Calculated properties

crystal & symmetry & system & method & remark & result \\
\hline
the gas-phase dissociative ionization e⁻ + YI2(OH) → YI2⁺ + OH + 2 e⁻ & - & - & ωB97M-V//ωB97X-D3(BJ) & not checked against measurements & thermodynamic threshold energy at 0 K 12.16 eV \\
β-Si3N4 & P63/m & Ge on N's site, on the N site with 3 Si neighbours at a mean 1.74 Å, net spin 1 μB at charge 0 and 0 μB at charge -1, in a metastable form at charge 0 & HSE06 hybrid DFT & one charge is never the lowest (negative U); it has rearranged away from the named sites; other motions may carry the capture; the carrier changes its orbital on the way; one vibration describes it poorly; such barriers missed their lab check, and real ones can be far lower & activation barrier for capture of a hole at charge -1, Marcus model 0.30 eV \\
Al-doped 3C-SiC (F-43m) with 3.7% of the Si sites substituted (1.8×10²¹ cm⁻³) & - & periodic neutral impurities, r2SCAN lattice of the undoped host, spin-orbit coupling neglected & LAK on r²SCAN geometries & not checked against measurements & dopant-induced VB edge shift (host-core reference) 0.135 eV; VBM spectral weight 87 %; Al character at the top of the valence band 3.4 %; CBM shift upon doping, with host-core alignment 0.081 eV; CBM spectral weight 99 %; Al character at the bottom of the conduction band 1.8 % \\
the reactant complex of the gas-phase oxygen transfer Ir(acac)(CO) + N2O → IrO(acac)(CO) + N2 & - & singlet; acac: acetylacetonate & r²SCAN-D4//ωB97X-D3(BJ) & not checked against measurements; strong spin-orbit coupling is left out & ΔH(298 K) relative to separated reactants -116.2 kJ/mol \\
the gas-phase dissociative ionization e⁻ + InCl2(NH2) → InCl(NH2)⁺ + Cl + 2 e⁻ & - & - & PBE0-D3(BJ)//ωB97X-D3(BJ) & not checked against measurements & thermodynamic threshold energy at 0 K 11.21 eV \\
CHF$_2$CF$_2$CH$_2$F⁺ → CH$_2$F⁺ + CHF$_2$CF$_2$ (gas phase) & - & parent molecule: 1,1,2,2,3-pentafluoropropane & ωB97M-V//ωB97X-D3(BJ) & not checked against measurements & 0 K dissociation energy 1.80 eV \\
a-Al$_2$O$_3$ & - & reaction Al-O + H2S → Al-SH + H-O of one molecule with one Al-O bond, at one 1.77 Å bond picked for a low transition state, with the attacked Al bonded to 4 O, and the leaving O to 3 Al at angles of 91° and 138° to the bond, before the molecule comes & r²SCAN+rVV10 & a learned potential made the glass & Bader effective charge of the Al being attacked 2.49 e; Bader charge q(O) of the leaving atom -1.66 e \\
IrAl & #221 & 1/2[1$\bar{1}$1](110) slip, ε$_{zz}$ = −3% (z ∥ plane normal), enthalpy at the corresponding fixed σ$_{zz}$ & r2SCAN meta-GGA & - & magnitude of the slip vector 2.593 Å \\
one Rh atom on free-standing pristine monolayer h-BN, at 4% biaxial tension & - & - & RPBE on r²SCAN+rVV10 geometries & the same calculation in r2SCAN+rVV10 missed its lab check & E$_{bind}$ at the most favourable binding site, free-atom reference, positive when bound 0.89 eV; saddle-point energy for permeation relative to the free atom 4.22 eV \\
wurtzite GaN alloyed with Li and Si at 8.33% and 16.7% of the cation sites, respectively & - & unstressed single-domain crystal, disorder represented by a single Ga$_{36}$Si$_8$Li$_4$N$_{48}$ quasirandom cell & HSE06 hybrid DFT & the same calculation in r2SCAN+rVV10 missed its lab check & piezoelectric charge constant d33 2.6 pm/V; piezoelectric charge constant d31 -1.3 pm/V; piezoelectric charge constant d15 -2.7 pm/V; effective d33,f of a film clamped by its substrate, along c 2.02 pm/V \\
hydroxylated (101) face of α-cristobalite (SiO$_2$) bearing 4.9 Q³ silanols per nm² & - & etch step (*O)2GeF2 + HF(g) → (*O)GeF3 + *OH (HF breaking the Ge-O back bond; once the site has reacted with 1 HF; Ge in place of the reacting Si atom), computational cell spanning 1.63 nm² in the surface plane & r²SCAN+rVV10 & charges from the smooth valence density & summed Bader partial charge of the atoms supplied by the gas (after reaction, before product desorption) 0.00 e \\
single Pb atom on free-standing ML 1H-WS$_2$ with a pair of nearest-neighbour vacant S columns & - & - & HSE06+rVV10 on r²SCAN+rVV10 geometries & not checked against measurements & through-sheet diffusion barrier from where the atom lands 3.90 eV \\
S-for-Ni substitution at the (011) twin boundary of MnP-structure NiSi & - & solute coverage of 1.51 nm⁻² & DFT (PBEsol) & not checked against measurements & ΔE$_{seg}$, most stable site, referenced to the like site in bulk NiSi (negative for binding) -0.25 eV \\
InAs:Al (F-43m, [Al] = 1.1×10²¹ cm⁻³, 6.25% of the In sublattice) & - & neutral dopants in a periodic supercell, lattice constants fixed at the undoped r2SCAN+rVV10 values, without SOC & LAK on r²SCAN geometries & the same calculation in HSE06 missed its lab check & theoretical doped-minus-undoped band gap difference using the host-like band edges 0.049 eV \\
a-In-Ga-O (cation ratio In:Ga = 2:1) & - & O atom (bonded to 1 In and 2 Ga; 3.31 Å from the defect) at an O vacancy (charge +2; the missing O was bonded to 2 In and 2 Ga; nearest metals Ga at 2.2 Å, In at 2.6 Å, In at 2.7 Å, Ga at 2.7 Å and Ga at 3.4 Å) & r2SCAN meta-GGA & not checked against measurements; a learned potential made the glass; without the cell's charged background, about 0.2 eV higher per unit of positive charge; with the core hole its sign may differ & O 1s BE shift (initial state only) vs. mean O BE of the defect-free film -0.54 eV; initial-state O 1s core-level binding energy shift relative to the same atom in the defect-free structure 0.04 eV \\
amorphous InGaZnO$_4$ & - & O atom (bonded to 2 In and 2 Ga; 3.26 Å from the defect) at interstitial H (charge -1; as a hydroxyl; nearest metals Ga at 2.3 Å, In at 2.8 Å, In at 2.9 Å, In at 3.2 Å and In at 3.3 Å) & r2SCAN meta-GGA & not checked against measurements; a learned potential made the glass; it may ionize in a larger cell; metals trap two of the electrons, and in HSE06 such forms are almost never as stable as charge +1; without the cell's charged background, about 0.2 eV higher per unit of positive charge; with the core hole its sign may differ & O 1s BE shift (initial state only) vs. mean O BE of the defect-free film 0.12 eV; initial-state O 1s core-level binding energy shift relative to the same atom in the defect-free structure -0.02 eV \\